Simulation summary

| crystal | symmetry | case | theory | remark | result |
|---|---|---|---|---|---|
| TaP (tantalum monophosphide) | I4_1md, No. 109 | freestanding 1.24-nm-diameter nanowire oriented along the [110] direction, wire stoichiometry Ta18P18, 36 atoms in the 1D unit cell, temperature 300 K, axial current flow | DFT (r2SCAN) | not checked against measurements; partly reconstructed from the ideal cut; the k-mesh may miscount a channel | ballistic conductance (Fermi level shifted by -0.2 eV) 5.04 G₀; ballistic conductance (Fermi level shifted by -0.1 eV) 4.53 G₀; ballistic conductance (Fermi level shifted by +0.1 eV) 3.85 G₀; ballistic conductance (Fermi level shifted by +0.2 eV) 3.60 G₀ |
| TaN (tantalum mononitride) | P-6m2, No. 187 | freestanding 0.61-nm-diameter nanowire oriented along the [2-1-10] direction, wire stoichiometry Ta4N4, 8 atoms in the 1D unit cell, temperature 300 K, axial current flow | RPBE on rescaled r²SCAN geometries | not checked against measurements | ballistic conductance (Fermi level shifted by -0.2 eV) 2.08 G₀; ballistic conductance (Fermi level shifted by -0.1 eV) 2.87 G₀; ballistic conductance (Fermi level shifted by +0.1 eV) 2.95 G₀; ballistic conductance (Fermi level shifted by +0.2 eV) 2.26 G₀ |
| IrAl | Pm-3m | free-standing 1.56 nm diameter [111] nanowire, 74 atoms per repeat, as Al37Ir37, 300 K, current along the wire | DFT (r2SCAN) | not checked against measurements; the k-mesh may miscount a channel | ballistic conductance (Fermi level shifted by -0.2 eV) 7.85 G₀; ballistic conductance (Fermi level shifted by -0.1 eV) 10.5 G₀; ballistic conductance (Fermi level shifted by +0.1 eV) 8.55 G₀; ballistic conductance (Fermi level shifted by +0.2 eV) 7.90 G₀ |
| Al | Fm-3m | free-standing 0.66 nm diameter [110] nanowire, 6 atoms per repeat, 300 K, current along the wire | PBEsol on rescaled r²SCAN geometries | not checked against measurements | ballistic conductance (Fermi level shifted by -0.2 eV) 7.05 G₀; ballistic conductance (Fermi level shifted by -0.1 eV) 8.40 G₀; ballistic conductance (Fermi level shifted by +0.1 eV) 9.97 G₀; ballistic conductance (Fermi level shifted by +0.2 eV) 9.35 G₀ |
| NiSi2 (nickel disilicide) | Fm-3m, No. 225 | freestanding 1.66-nm-diameter nanowire oriented along the [110] direction, wire stoichiometry Ni21Si42, 63 atoms in the 1D unit cell, temperature 300 K, axial current flow | RPBE on rescaled r²SCAN geometries | not checked against measurements | ballistic conductance (Fermi level shifted by -0.2 eV) 14.7 G₀; ballistic conductance (Fermi level shifted by -0.1 eV) 15.7 G₀; ballistic conductance (Fermi level shifted by +0.1 eV) 14.8 G₀; ballistic conductance (Fermi level shifted by +0.2 eV) 14.7 G₀ |
| IrSi (iridium monosilicide) | Pnma, No. 62 | freestanding 0.95-nm-diameter nanowire oriented along the [100] direction, wire stoichiometry Ir14Si14, 28 atoms in the 1D unit cell, temperature 300 K, axial current flow | PBEsol + non-self-consistent spin-orbit coupling on rescaled r²SCAN geometries | not checked against measurements; very sensitive to the Fermi level | ballistic conductance (Fermi level shifted by -0.2 eV) 3.04 G₀; ballistic conductance (Fermi level shifted by -0.1 eV) 2.20 G₀; ballistic conductance (Fermi level shifted by +0.1 eV) 2.06 G₀; ballistic conductance (Fermi level shifted by +0.2 eV) 2.10 G₀ |
| NbP | I41md | free-standing 0.66 nm diameter [110] nanowire, 10 atoms per repeat, as Nb5P5, 300 K, current along the wire | DFT (r2SCAN) | not checked against measurements; partly reconstructed from the ideal cut | ballistic conductance 3.50 G₀; ballistic conductance per cross-sectional area 0.798 ×10¹⁵ S/m²; ratio to the bulk's ballistic conductance per area 12.1; ratio to the bulk's conductivity (at the same constant relaxation time) 13.4 |
| RhSi (rhodium monosilicide) | Pnma, No. 62 | freestanding 1.06-nm-diameter nanowire oriented along the [010] direction, wire stoichiometry Rh10Si10, 20 atoms in the 1D unit cell, temperature 300 K, axial current flow | DFT (r2SCAN) | not checked against measurements; partly reconstructed from the ideal cut; another spin state competes | ballistic conductance (Fermi level shifted by -0.2 eV) 5.53 G₀; ballistic conductance (Fermi level shifted by -0.1 eV) 5.71 G₀; ballistic conductance (Fermi level shifted by +0.1 eV) 6.03 G₀; ballistic conductance (Fermi level shifted by +0.2 eV) 5.67 G₀ |
| Ag (elemental silver) | Fm-3m, No. 225 | freestanding 0.48-nm-diameter nanowire oriented along the [110] direction, 3 atoms per unit cell, T = 300 K, transport along the wire axis | DFT (r2SCAN) | not checked against measurements; another spin state competes | ballistic conductance (Fermi level shifted by -0.2 eV) 2.91 G₀; ballistic conductance (Fermi level shifted by -0.1 eV) 2.99 G₀; ballistic conductance (Fermi level shifted by +0.1 eV) 3.00 G₀; ballistic conductance (Fermi level shifted by +0.2 eV) 3.01 G₀ |
| Pt (platinum) | Fm-3m, No. 225 | freestanding 0.74-nm-diameter nanowire oriented along the [110] direction, 8 atoms per unit cell, T = 300 K, transport along the wire axis | RPBE on rescaled PBEsol geometries | not checked against measurements; functionals differ widely on its moments | ballistic conductance (Fermi level shifted by -0.2 eV) 9.26 G₀; ballistic conductance (Fermi level shifted by -0.1 eV) 9.05 G₀; ballistic conductance (Fermi level shifted by +0.1 eV) 6.90 G₀; ballistic conductance (Fermi level shifted by +0.2 eV) 6.89 G₀ |
| Ta (tantalum metal) | Im-3m, No. 229 | freestanding 0.44-nm-diameter nanowire oriented along the [110] direction, 4 atoms per unit cell, T = 300 K, transport along the wire axis | PBEsol + non-self-consistent spin-orbit coupling on rescaled r²SCAN geometries | not checked against measurements; run without spin, though it may be magnetic | ballistic conductance 4.00 G₀; ballistic conductance per cross-sectional area 2.03 ×10¹⁵ S/m²; ratio to the bulk's ballistic conductance per area 1.13; ratio to the bulk's conductivity (at the same constant relaxation time) 1.00 |
| Mo3Si (trimolybdenum silicide) | Pm-3n, No. 223 | freestanding 0.48-nm-diameter nanowire oriented along the [100] direction, wire stoichiometry Mo4Si2, 6 atoms in the 1D unit cell, temperature 300 K, axial current flow | RPBE on rescaled r²SCAN geometries | not checked against measurements; gapped, so only thermal carriers conduct and the value is very unsure | ballistic conductance 0.0319 G₀; ballistic conductance per cross-sectional area 0.0136 ×10¹⁵ S/m²; ratio to the bulk's ballistic conductance per area 0.0169; ratio to the bulk's conductivity (at the same constant relaxation time) 0.0093 |
| AlPt | P2_13, No. 198 | freestanding 1.18-nm-diameter nanowire oriented along the [111] direction, wire stoichiometry Al32Pt32, 64 atoms in the 1D unit cell, temperature 300 K, axial current flow | RPBE on rescaled r²SCAN geometries | not checked against measurements; the k-mesh may miscount a channel | ballistic conductance 3.65 G₀; ballistic conductance per cross-sectional area 0.250 ×10¹⁵ S/m²; ratio to the bulk's ballistic conductance per area 1.08; ratio to the bulk's conductivity (at the same constant relaxation time) 0.471 |
| Mo2N (dimolybdenum nitride) | I4_1/amd, No. 141 | freestanding 0.55-nm-diameter nanowire oriented along the [110] direction, wire stoichiometry Mo8N4, 12 atoms in the 1D unit cell, temperature 300 K, axial current flow | DFT (r2SCAN) | not checked against measurements; partly reconstructed from the ideal cut; magnetic here, unlike the bulk, perhaps spuriously; functionals differ widely on its moments; its moments gain little, and may vanish with more k-points | ballistic conductance (Fermi level shifted by -0.2 eV) 0.674 G₀; ballistic conductance (Fermi level shifted by -0.1 eV) 0.641 G₀; ballistic conductance (Fermi level shifted by +0.1 eV) 0.617 G₀; ballistic conductance (Fermi level shifted by +0.2 eV) 0.891 G₀ |
| RuSi (ruthenium monosilicide) | Pm-3m, No. 221 | freestanding 0.55-nm-diameter nanowire oriented along the [110] direction, wire stoichiometry Ru4Si4, 8 atoms in the 1D unit cell, temperature 300 K, axial current flow | DFT (r2SCAN) | not checked against measurements; magnetic here, unlike the bulk, perhaps spuriously | ballistic conductance (Fermi level shifted by -0.2 eV) 3.75 G₀; ballistic conductance (Fermi level shifted by -0.1 eV) 3.17 G₀; ballistic conductance (Fermi level shifted by +0.1 eV) 2.12 G₀; ballistic conductance (Fermi level shifted by +0.2 eV) 3.48 G₀ |
| CoSi | P213 | free-standing 0.55 nm diameter [110] nanowire, 14 atoms per repeat, as Co7Si7, 300 K, current along the wire | RPBE on rescaled r²SCAN geometries | not checked against measurements; partly reconstructed from the ideal cut | ballistic conductance 1.24 G₀; ballistic conductance per cross-sectional area 0.392 ×10¹⁵ S/m²; ratio to the bulk's ballistic conductance per area 5.19; ratio to the bulk's conductivity (at the same constant relaxation time) 5.47; share of the ballistic conductance in the majority spin channel 54 % |